Calculated properties

formula; symmetry; system; functional; remark; result
InGaZnO4 in the amorphous phase; -; "O atom (bonded to 1 In and 3 Zn; 2.56 Å from the defect) at an O vacancy (charge +2; the missing O was bonded to 3 In and 1 Zn; nearest metals In at 2.2 Å, Zn at 2.3 Å, In at 2.4 Å, In at 2.6 Å and Ga at 3.1 Å)"; r²SCAN; "such values missed their lab check; a learned potential made the glass"; "¹⁷O quadrupole coupling C_Q (eQV_zz/h) -2.21 MHz; asymmetry parameter of the nuclear quadrupole interaction 0.67"
In2O3 in the amorphous phase; -; "O atom (neighbours In at 2.09 Å (which has 5 O), In at 2.18 Å (5 O), In at 2.29 Å (5 O), In at 2.45 Å (7 O); 2.47 Å from the defect) at an O vacancy holding one H (charge +1; as H on metal; the missing O was bonded to 3 In; nearest metals In at 1.6 Å, In at 2.2 Å, In at 2.4 Å, In at 3.1 Å and In at 3.8 Å)"; LAK ΔSCF on r2SCAN geometries; "not checked against measurements; a learned potential made the glass; includes a lasting rearrangement of the glass; without the cell's charged background, about 0.2 eV higher per unit of positive charge"; ΔBE(O 1s) relative to the O mean in the defect-free film 0.04 eV
amorphous oxide with a metal composition of In:Ga:Zn = 2:3:1; -; "O atom (bonded to 1 In and 2 Ga; 2.84 Å from the defect) at an O vacancy holding two H (charge +2; as one H on metal and a hydroxyl; the missing O was bonded to 2 In, 1 Ga and 1 Zn; nearest metals Ga at 1.8 Å, In at 2.2 Å, Zn at 2.5 Å, In at 2.5 Å and In at 3.6 Å)"; LAK on r2SCAN geometries; "such values missed their lab check; a learned potential made the glass"; ¹⁷O quadrupole coupling C_Q (eQV_zz/h) 5.27 MHz
surface reaction BHF2_ads → BHF_ads + F_ads on single-crystal Mo(321); -; -; RPBE//rev-vdW-DF2; -; "forward barrier E_a,fwd, referenced to the adsorbed reactant 0.06 eV; TS energy vs. gas-phase reactant -0.47 eV"
fcc Ca; Fm-3m; -; RPBE; not checked against measurements; ρ₀ × λ, isotropic constant electron mean free path 12.5 ×10⁻¹⁶ Ω m²
polar o-phase (Pca21) Hf0.75Zr0.25O2 containing uncompensated O vacancies at a site concentration of 3.12%; -; fully relaxed, single Hf24Zr8O62 SQS; HSE06; not checked against measurements; "Hill-averaged bulk modulus 211 GPa; VRH shear modulus 113 GPa"
vacant O site near the interface of orthorhombic-phase Hf0.5Zr0.5O2(100) on amorphous SiO2; -; 0.7 Å into the orthorhombic Hf0.5Zr0.5O2 from interface 1, total charge +1, reaction: H in the O vacancy → the vacancy + H on a nearby anion; HISS + transition-state theory with a kT/h prefactor; "one path at one site in one model; not checked against measurements"; "decadic logarithm of the forward rate constant in 1/s, corrected for zero-point energy, at 125 °C -27.4; decadic logarithm of the forward rate constant in 1/s, corrected for zero-point energy, at 400 °C -10.7; log10(k_rev/s⁻¹) with zero-point energy correction at 125 °C 7.9; log10(k_rev/s⁻¹) with zero-point energy correction at 400 °C 10.2"
Si; Fd-3m; tantalum interstitial at the 30° Shockley partial, Burgers vector 1/6⟨112⟩, line along ⟨110⟩, glide plane (111), core structure: glide set, with its core atoms paired along the line, one defect per 15.4 Å of line; r²SCAN; this method missed its lab check; "E_b to the dislocation (E_b > 0 attractive), E_F − E_VBM = 0.14 eV 0.34 eV; E_b to the dislocation (E_b > 0 attractive), E_F − E_VBM = 0.73 eV 0.16 eV"
amorphous Al2O3 with 7.2 OH per nm²; -; "reaction [C5H7O2]* + Mo(C6H6)2 → [C5H7O2]Mo(C6H6)* + C6H6 at a full inhibitor layer of acetylacetone (enol) (bound by Hacac + OH* → C5H7O2* + H2O; 3.6 per nm²), less one molecule per cell,, 1.11 nm² cell, gas at 10 Pa"; transition-state theory on optB88-vdW//r2SCAN+rVV10; "not checked against measurements; one patch of a glass that a learned potential made; the slab has a lower form; with estimated vibrations"; "Arrhenius activation energy for desorption of the gaseous product at 250 °C 0.48 eV; log10 of the first-order rate constant for desorption of the gaseous product in s⁻¹ at 250 °C 10.8"
bare Si0.5Ge0.5(100), with buckled dimers (p(2×2)); -; "C atom (in C2H5; bonded to 3 H and C) of reacted AlEt3 (split into C4H10Al (on Ge) and C2H5 (on Si)), coverage 0.82 per nm²"; HSE06 ΔSCF on r2SCAN+rVV10 geometries; "its lab check passed, but had no case like this; one random arrangement of the alloy; other products may be lower"; BE(C 1s) relative to E_vac of the surface prior to adsorption (single-line experimental calibration) 289.34 eV
gas-phase ion-pair formation e⁻ + GaMe(SMe) → Ga(SMe)⁺ + CH3⁻ + e⁻; -; -; PBE0-D3(BJ)//ωB97X-D3(BJ); not checked against measurements; thermochemical threshold at 0 K 9.50 eV
amorphous SiO2; -; one CO2 molecule, at one cell's lowest site, centred 2.8 Å from the nearest atom of the undisturbed glass, closest contact C to O 2.84 Å, at rest; r2SCAN+rVV10; a learned potential made the glass; "ω_harm of the guest (highest mode, fixed host) 2410 cm^-1; harmonic vibrational frequency of the guest's 2nd highest mode with the glass atoms frozen 1350 cm^-1; 3rd highest harmonic frequency of the guest (host atoms fixed) 640 cm^-1; 4th highest harmonic frequency of the guest (host atoms fixed) 630 cm^-1; 5th highest harmonic frequency of the guest (host atoms fixed) 150 cm^-1; 6th highest harmonic frequency of the guest (host atoms fixed) 90 cm^-1"
C2H5* decomposition to CH3* + CH2* on an Al-terminated γ-TiAl(110) slab; -; -; RPBE//rev-vdW-DF2; -; forward barrier E_a,fwd, referenced to the adsorbed reactant 1.49 eV
amorphous oxide with a metal composition of In:Ga:Zn = 1:3:6; -; "O atom (of a hydroxyl; neighbours Zn at 2.02 Å (which has 5 O), Zn at 2.08 Å (4 O), In at 2.41 Å (3 O); H at 0.976 Å; 0.98 Å from the defect) at interstitial H (charge -1; as a hydroxyl; nearest metals Zn at 2.4 Å, Zn at 2.4 Å, In at 2.6 Å, Zn at 2.7 Å and Zn at 2.7 Å)"; LAK on r2SCAN geometries; "such values missed their lab check; a learned potential made the glass; metals trap two of the electrons, and in HSE06 such forms are almost never as stable as charge +1"; "¹⁷O quadrupole coupling C_Q (eQV_zz/h) -6.38 MHz; asymmetry parameter of the nuclear quadrupole interaction 0.24"
NiSi2; Fm-3m; randomly placed interstitial H atoms, 12.1 per 100 lattice sites; LDA on PBEsol geometries; "many defects may have changed form on relaxing; not fully relaxed"; N(E_F) 0.27 states/(eV atom)
O vacancy in amorphous HfO2 stack with TaN(001) electrodes and 4.8 extra O per nm²; -; site in the amorphous HfO2 film with 4 Hf bonds, 7.9 Å from the electrode's outermost plane at interface 1, 8.0×10¹³ cm⁻²; LAK; "one site in one model; only metastable here; not checked against measurements"; "defect formation energy for electrons exchanged with the electrode Fermi level, with respect to O2 molecules 5.98 eV; reaction energy for O scavenging from this site by an existing N vacancy in the electrode (negative = exothermic) 4.34 eV; interface segregation energy of O from this site, nearer interface (negative if favourable) 2.60 eV"
BH2F adsorbed on the Ir(211) surface; -; -; rev-vdW-DF2; "this method missed its lab check on binding energies; a bond is so stretched that an adsorbate may be little more than its pieces; some starts fell apart, so it may be short-lived"; "Gibbs free energy change on adsorption (harmonic) at 200 °C and 10 Pa -0.15 eV; Gibbs free energy change on adsorption (harmonic) at 300 °C and 10 Pa 0.10 eV; Gibbs free energy change on adsorption (harmonic) at 400 °C and 10 Pa 0.34 eV"
gas-phase reaction SnMe2(NH2)2 → SnMe2(NH2) + NH2; -; -; CCSD(T)//PBE0-D3(BJ); not checked against measurements; reaction enthalpy for bond cleavage at 298 K 318.3 kJ/mol
a free-standing (110) film of 6 cation layers cut from tetragonal (P42/nmc) Hf0.5Zr0.5O2; -; indexed on a 3.6 × 3.6 × 5.2 Å cell, Hf and Zr in alternate planes, with 2 × (O added as a peroxide) on each face per 26 Å² cell; r2SCAN+rVV10; "not checked against measurements; it may have no barrier to the lower form; only metastable"; "average Bader charge on the cations of cation plane 1, counting inwards from the surface (mean of the two sides) 2.59 e; average Bader charge on the cations of cation plane 2, counting inwards from the surface (mean of the two sides) 2.67 e; average Bader charge on the cations of cation plane 3, counting inwards from the surface (mean of the two sides) 2.68 e"
gas-phase ligand exchange Rh(MeCp)(chd) + AlH3 → RhH(chd) + AlH2(MeCp); -; chd: 1,3-cyclohexadiene; r2SCAN-D4//ωB97X-D3(BJ); not checked against measurements; enthalpy of reaction at 298 K 149.5 kJ/mol
adsorbed COOH on Si-terminated tetragonal MoSi2(112); -; -; rev-vdW-DF2; -; "d(O_ads–Si_surf), shortest 1.75 Å; d(C_ads–Mo_surf), shortest 2.23 Å; d(C_ads–Si_surf), shortest 2.29 Å; longest intra-adsorbate O-C bond length 1.32 Å; intramolecular O–H bond length of the adsorbed species 1.00 Å"
charge-compensated La/Ti co-doped polar orthorhombic ZrO2 (Pca2_1) with La on 12.5% and Ti on 6.25% of cation sites and vacancies on 3.12% of O sites; -; cell and ions relaxed to zero stress, single Zr26La4Ti2O62 SQS cell, single-domain state, 1 along the long axis, 3 along P measured from the fluorite phase; r2SCAN+rVV10; "the polar phase is strongly distorted; functionals disagree widely"; "clamped-ion piezoelectric constant e33 0.39 C m⁻²; e33^int -0.54 C m⁻²"
AlH(CH3)2Cl_ads → AlH(CH3)2_ads + Cl_ads on aluminum-terminated theta-phase CuAl2(001); -; -; rev-vdW-DF2; "this method puts whole depositions too far uphill; an adsorbate has partly split"; surface reaction energy ΔE, each adsorbate in its own cell 0.10 eV
the gas-phase dissociative ionization e⁻ + GaCl3(py) → GaCl2(py) + Cl⁺ + 2 e⁻; -; py: pyridine; r2SCAN-D4//ωB97X-D3(BJ); not checked against measurements; thermochemical threshold at 0 K 17.44 eV